First-principles data

Calculations on Fe₂AsO₅ in Imma with GGA-PBEsol (remark: doubtful) yield a DOS near E_F (about ±0.4 eV) of 0.361 states/eV per atom.

Calculations on Sn₄SSe₇ in Pm with PBE+D3(BJ) yield a DOS near E_F (about ±0.4 eV) of 0.228 states/eV per atom.

With revPBE, we obtain for AuCu₅Sn₆ in P3̄m1 (-1.5% biaxial strain parallel to (101̄0)) a DOS near E_F (about ±0.4 eV) of 0.312 states/eV per atom.

With GGA-PBE, we obtain for ZrV3O8 in C2/m (-1% uniaxial strain along [010]) a DOS near E_F (about ±0.4 eV) of 0.523 states/eV per atom, a spin polarisation in the vicinity of the Fermi level of 96.52 %, a highest spin magnetic moment among all atomic sites of 1.065 Bohr magnetons, an E_strain of 0.620 meV/atom and a σ_uniaxial (tensile > 0) of -2.377 GPa.

Calculations on W₆Ir₅Pt in Pmm2 (external pressure of 5 GPa) with GGA-PBEsol yield a DOS near E_F (about ±0.4 eV) of 0.552 states/eV per atom.

With r2SCAN+rVV10, we obtain for boron carbide (B₁₃C₂) (-0.75% biaxial strain parallel to (101̄0)) a DOS near E_F (about ±0.4 eV) of 0.194 states/eV per atom.

With GGA-PBEsol, we obtain for InTlTe in Pnma a DOS near E_F (about ±0.4 eV) of 0.380 states/eV per atom.

Calculations on Ba₂Mn₂Sb₂O in P6₃/mmc (uniaxial ε_[0001] = -1.5%, ε_⊥ = 0) with GGA-PBE yield a DOS near E_F (about ±0.4 eV) of 0.356 states/eV per atom, a spin polarisation in the vicinity of the Fermi level of -22.30 %, a highest spin magnetic moment among all atomic sites of 4.128 Bohr magnetons, an E_strain of 1.435 meV/atom and a σ_uniaxial (tensile > 0) of -1.009 GPa.

Calculations on Mo₃VS₂Te₆ in Pmm2 with rev-vdW-DF2 (remark: doubtful) yield a DOS near E_F (about ±0.4 eV) of 0.339 states/eV per atom.

Calculations on W₃NbS₅Se₃ in P3m1 with r2SCAN+D3(BJ) yield a DOS near E_F (about ±0.4 eV) of 0.223 states/eV per atom.

With revPBE, we obtain for Mg₃Cu₃S₅Se in P3m1 a DOS near E_F (about ±0.4 eV) of 0.541 states/eV per atom.

With GGA-PBE, we obtain for manganese disulfide in Fd3̄m (+1.5% axial strain in the [111] direction) a DOS near E_F (about ±0.4 eV) of 0.344 states/eV per atom, a spin polarisation in the vicinity of the Fermi level of -13.25 % and a highest spin magnetic moment among all atomic sites of 2.794 Bohr magnetons. Measurements on unstrained MnS2 (pyrite, Pa-3) find an ordered moment of 5 μB (for Mn).